Calculated properties

PET-OMat-S+D3(BJ) (machine-learned potential) gives antimony sulfide in No. 166 a Hill shear modulus of 20.03 GPa, a Young's modulus E in the Hill approximation of 51.11 GPa, a second-order elastic constant C11 of 81.41 GPa, a second-order elastic constant C12 of 28.93 GPa, a second-order elastic constant C13 of 23.98 GPa and a second-order elastic constant C33 of 43.47 GPa.

PBEsol predicts that magnesium cadmium tin oxide (Mg₄CdSnO₆) in No. 164 has a D_calc of 5.361 g cm⁻³, an average nearest-neighbor distance ⟨d_NN⟩ of 2.174 angstrom, a unit-cell edge length a of 3.094 angstrom, a lattice constant c of 15.86 angstrom and an average Sn-site bond length (6 nearest neighbors) of 2.500 angstrom.

PBE+U gives europium tungsten boride (Eu₂WB₂) in No. 136 a formation energy per atom of 0.26 eV atom⁻¹.

GW (G0W0 from PBE) gives indium gallium aluminum oxide (In₂GaAlO₆) in No. 146 a calculated lowest direct bandgap of 3.738 eV.

TPSS gives strontium hafnium iron oxide (Sr₂HfFeO₆) in No. 225 a net spin moment of 0.20 μB/atom.

r2SCAN predicts that silver plumbite in No. 15 has an electron effective mass m* of 0.53 m₀.

revPBE gives SnGe₄Si in No. 5 a formation energy per atom of 0.18 eV atom⁻¹.

HSE06 gives ordered Sc₀.₅In₀.₅N in No. 38 a calculated energy gap of 1.87 eV.